formula; space group; system; functional; remark; result
IrSn; P-3m1; substitutional Pb impurity at the Ir site, 1 in 18; r2SCAN; doubtful; substitution energy E_sub 1.88 eV
Ag4SnBi; F-43m; neutral Ag vacancy, 24-atom cell, from the pure elements; PET-MAD-S 1.6 (machine-learned potential); -; E_form 0.49 eV
K2LaO6At(1 1 0); Fm-3m; 6.1 Å film; r2SCAN; -; IP 5.75 eV
IrBiSe(0 1 0); P2_1/c; 9.5 Å film; PBEsol; -; surface energy 1.11 J m-2
SrMg2SnSi(1 0 0); I4mm; 6.9 Å film; LDA; -; electron work function 3.37 eV
ordered Ga0.5Al1.5BAs3; P3m1; substitutional Sn impurity at the As site (site 6 of 6), 1 in 18; AM05; doubtful: it includes the strain energy of another functional's geometry; substitution energy E_sub 1.86 eV
Ba2LaNbO6; P2_1/c; neutral Nb on the La site, 40-atom cell; HISS; doubtful: the moment doesn't fit the electron count, so bands are partly filled on this k-mesh; "calculated largest spacing between adjacent energy levels near the Fermi level 2.600 eV; calculated energy of the lowest unoccupied state relative to the highest occupied state 0.000 eV; total spin magnetic moment of the cell 1.5 μ_B; maximum local spin moment 0.598 μ_B"
Mg2ZrO4; C2/m; -; PBEsol; -; average volume per atom 12.8 A^3/atom
Mn2NiAl3(1 1 0); P4/mmm; 5.9 Å film; PBEsol; -; electron work function 4.67 eV
Y2NiAl8; P4/mmm; neutral Ni on the Al site (site 3 of 3), 33-atom cell; r2SCAN+rVV10; -; density of states N(E) averaged over approximately EF ± 0.4 eV 0.304 states/eV per atom
Pb4SnSeTe4; R-3m; substitutional In impurity at the Sn site, 1 in 4; HSE06; -; substitution energy E_sub 0.20 eV
FePt3Ni2; P-1; -; PBEsol; -; total magnetic moment per atom 0.88 Bohr magnetons per atom
La2Ni; C2/m; -; BLYP; doubtful: it includes the strain energy of another functional's geometry; formation energy from the elements -0.18 eV atom⁻¹
reidite (zirconium silicate); -; substitutional vanadium impurity at the Si site, 1 in 4; PBEsol+SOC; -; "total spin magnetic moment of the cell 0.999 μ_B; maximum local spin moment 0.884 μ_B; largest single-atom μ_orb (magnitude) 0.002 μ_B"
MgZrRuRh; P4mm; Li substituting for Mg, 1 in 8; r2SCAN; -; substitution energy E_sub 1.08 eV
CrMn2C; Cmcm; (110) surface, 7.6 Å film; r2SCAN; doubtful; total magnetic moment per atom 0.89 Bohr magnetons per atom
PtTe5(1 0 0); P2/m; 5.1 Å film; HISS; -; electron work function 5.41 eV
Sr2MgSn(1 1 0); Fm-3m; 8.5 Å film; PBEsol; -; surface energy 0.60 J m-2
SrB2C2(1 0 0); P4/mbm; 13.5 Å film; HSEsol+SOC; -; calculated Eg^dir 1.292 eV
Sr2CaMg3; P4/mmm; -; PBEsol; -; bulk elastic modulus 22 GPa
ordered AlAs0.5P0.5; P4/mmm; -; r2SCAN; -; "density ρ 3.880 g/cm3; average distance from each atom to its closest neighbor 2.575 angstrom; mean bond length at the As site for 6-fold coordination 2.576 angstrom; mean bond length at the P site for 6-fold coordination 2.576 angstrom"
Zr3TiNb2Sn2Pb; Amm2; -; HSE03+SOC; -; density of states N(E) averaged over approximately EF ± 0.4 eV 0.744 states/eV per atom
Na2AgPbCl6; R3; neutral Ag-on-Na antisite (site 2 of 2), 30-atom cell; HSE06; -; density of states N(E) averaged over approximately EF ± 0.4 eV 0.221 states/eV per atom
Sc2NiGa; P4/mmm; neutral Ni on the Ga site, 32-atom cell, from the pure elements; r2SCAN+rVV10; -; E_form 0.59 eV